First-principles data

According to DFT (PBEsol), NiNaTe<sub>2</sub> (C2/c, monoclinic) has a mean Te-site bond distance (CN = 2) of 2.499 angstrom. According to PBE+D3(BJ), Se<sub>5</sub>Te (C2, monoclinic) has a mean Te-site bond distance (CN = 2) of 2.657 angstrom.